DFT results

crystal, symmetry, case, functional, remark, result
the reaction Mo(N(CH3)2)4(g) + 4 SiH2I2(g) → MoSi2(s) + 2 SiI4(g) + 4 CH3NCH2(g) + 6 H2(g), -, -, r²SCAN+rVV10//rev-vdW-DF2, "this method missed its lab check, putting depositions too far uphill", "ZPE-uncorrected reaction energy (electronic energies only) 1.99 eV; free energy change of the reaction at 200 °C, 1 bar of each gas -2.86 eV; free energy change of the reaction at 300 °C, 1 bar of each gas -3.70 eV; free energy change of the reaction at 400 °C, 1 bar of each gas -4.56 eV"
In2O3 in the amorphous state, -, "O atom (bonded to 3 In; 2.58 Å from the defect) at interstitial H (charge -1; as H on metal; nearest metals In at 2.0 Å, In at 2.0 Å, In at 2.6 Å, In at 2.8 Å and In at 3.4 Å)", HSE06 on r²SCAN geometries, such values missed their lab check; a learned potential made the glass; usually not the lowest form at this charge, oxygen-17 quadrupolar coupling C_Q 5.21 MHz
"BPSG (Si28B6P4O75 model, Si:B:P = 14:3:2)", -, one Kr atom, transition-state theory on rev-vdW-DF2 on r²SCAN+rVV10 geometries, not checked against measurements; the glass is a bond-switching model; uncertain by an order of magnitude or more; a real film may be far more permeable; in some cells counted from a lower form of the glass, "base-10 logarithm of the dilute-gas permeability P in mol/(m s Pa) at 25 °C, median across 5 cells -41.4; base-10 logarithm of the dilute-gas permeability P in mol/(m s Pa) at 200 °C, median across 5 cells -31.4; base-10 logarithm of the dilute-gas permeability P in mol/(m s Pa) at 400 °C, median across 5 cells -26.3; base-10 logarithm of the dilute-gas permeability P in mol/(m s Pa) at 900 °C, median across 5 cells -21.1"
"AlN in the flat-layer P6_3/mmc-type hexagonal structure (planarity imposed), 4.17% of cation sites occupied by B", -, "clamped to the wurtzite phase's (0001) plane at -2% biaxial strain, one quasi-random Al46B2N48 cell", r²SCAN+rVV10, not checked against measurements, lattice parameter a 3.021 Å; lattice constant c 4.644 Å
monoclinic IGZO, P2/m, "Al-vacancy pair (AlGa–VO), Ga and Zn ordered in rows, charge +2, C1 symmetry, atom: the defect's Al, with 4 O as neighbours", DFT-r2SCAN, the structure may be metastable in r2SCAN, single-atom spring constant k_max along the stiffest direction with all other atoms clamped 31.9 eV/Å²; intermediate principal value of the onsite force-constant tensor Φii (all other atoms clamped) 29.8 eV/Å²; on-site force constant along the softest direction (all other atoms fixed) 22.0 eV/Å²
4H-silicon carbide, -, "Zn atom occupying a Si lattice site (ZnSi), 4H polytype, hexagonal (h) Si site, neutral, 2 unpaired electrons, averaged over directions", PBEsol (partly with r²SCAN force constants) + T-matrix and Boltzmann transport, "the same calculation in r2SCAN missed its lab check; leaves out scattering by the defect's spin or reorientation; rough, as its electronic state depends on the k-points; sensitive to a small gap between the defect's levels", "κL at room temperature with 1 × 10¹⁷ defects/cm³ 422 W/m-K; κ_lat(300 K) at a defect concentration of 1×10¹⁸ cm⁻³ 398 W/m-K; κph (T = 300 K, n_def = 1 × 10¹⁹ cm⁻³) 310 W/m-K; κph (T = 300 K, N_def = 1 × 10²⁰ cm⁻³) 165 W/m-K"
bare Mo(110) surface, -, "reaction [O]* + Ru(tmm)(CO)3 → [O]Ru(tmm)(CO)2* + CO (Ru(tmm)(CO)3 = tricarbonyl(trimethylenemethane)ruthenium) at a full inhibitor layer of acetic acid (bound by AcOH → C2H3O* + O* + ½ H2; 3.9 per nm²), 1.54 nm² cell, gas at 10 Pa", transition-state theory on rev-vdW-DF2//r²SCAN+rVV10, "not checked against measurements; from a constrained structure, not a true saddle; the separated products may be too high; the top may be a constrained point on the way into the layer; with estimated vibrations", "log10 of the net rate per site in s⁻¹ at 150 °C, ignoring competing reactions -14.7; log10 of the net rate per site in s⁻¹ at 250 °C, ignoring competing reactions -12.5; log10 of the net rate per site in s⁻¹ at 350 °C, ignoring competing reactions -10.9"
amorphous Al2O3 on ZnO(11-20), -, O atom (bonded to 1 Al at 1.77 Å and 2 Zn at 1.96 to 1.97 Å; 0.6 Å into the ZnO from the interface) in a stack, PBEsol ΔSCF on HSE06 geometries, atoms' shifts narrowly missed their lab check; one small model of the interface, EB − ⟨EB⟩ for O 1s (average taken inside the ZnO) -0.03 eV; initial-state ΔBE(O 1s) vs. mean line in the ZnO interior -0.44 eV; O 1s final-state shift vs. the mean BE inside the ZnO layer 0.41 eV
"HfO2:Al (Pca2₁, 6.25% cation-site substitution, 1.56% of O sites vacant for charge balance)", -, "(001) film at -3% biaxial strain, one quasi-random Hf30Al2O63 cell, single domain, axis 1 the long one and 3 along the polarization as counted from fluorite", DFT-r2SCAN, not checked against measurements, elastic stiffness C44 79 GPa; elastic stiffness C55 83 GPa; elastic stiffness C66 133 GPa
"HF precursor or reactant on a dried a-SiO2 film surface with strained, exposed Si and 1.4 free OH/nm²", -, "coverage 0.69 per nm², intact", r²SCAN+rVV10, "this method missed its lab check; one small patch, and a learned potential made the glass; the surface is metastable, as it has a lower form", "E_slab+ads − E_slab − E_ads,free -0.76 eV"
Ag_Si substitutional defect at the (110) twin boundary in MnP-type NiSi, -, one solute atom per 0.68 nm², DFT-r2SCAN, not checked against measurements; the fracture surfaces are metastable, "Rice-Wang strengthening energy per solute atom (positive = strengthening, negative = embrittling), solute left at its as-cleaved site -0.39 eV; change in work of separation per unit area (solute left in its as-cleaved position) -0.09 J/m²; as-cleaved fracture-surface segregation energy relative to substitutional solute in bulk NiSi (negative = attractive) -0.91 eV"
O interstitial near the amorphous HfO2/amorphous InGaZn4O7 interface, -, "2.8 Å into the amorphous InGaZn4O7 from interface 1, bonded to 1 In + 1 O + 1 Zn at charge +1, bonded to 1 Ga + 3 Zn at charge -2", DFT-HSE06, one site in one model; the glass itself may hold the carrier; its depth differs with its charge; this method missed its lab check, Fermi level above the amorphous InGaZn4O7 VBM at which charge states 0 and -2 have equal formation energy 1.93 eV; E_CBM(a-InGaZn4O7) − ε(0/-2) 0.54 eV; Fermi level above the amorphous HfO2 VBM at which charge states 0 and -2 have equal formation energy 1.63 eV; E_CBM(a-HfO2) − ε(0/-2) 3.92 eV
gas-phase reaction Al(Me-amd)Cl2 → AlCl2 + Me-amd, -, "Me-amd: N,N'-dimethylacetamidinate", ωB97M-V//PBE0-D3(BJ) in PySCF, not checked against measurements, molar enthalpy of reaction at 298 K 521.5 kJ/mol
gaseous SnMe(NH2)3⁻, -, "doublet, anion of: triamido(methyl)tin", ωB97X-D3(BJ), the ion is at best metastable, energy of zero-point vibrations 2.963 eV
amorphous oxide with a metal composition of In:Ga:Zn = 3:1:2, -, "O atom (bonded to 3 In and 1 Zn; 2.92 Å from the defect) at an O vacancy (charge 0; the missing O was bonded to 2 In and 2 Zn; nearest metals Zn at 1.7 Å, In at 2.0 Å, Zn at 2.3 Å, In at 2.5 Å and In at 3.2 Å)", LAK on r²SCAN geometries, such values missed their lab check; a learned potential made the glass; it may ionize in a larger cell, oxygen-17 quadrupolar coupling C_Q -1.99 MHz
bare Ir(111) surface, -, "etch step O3(g) → O (on 1 Ir) + O2 (on 2 Ir) (O3 breaking its O-O bond), 1.02 nm² cell", rev-vdW-DF2//r²SCAN+rVV10, not checked against measurements, ΔE_ads before reaction (negative if bound) -2.47 eV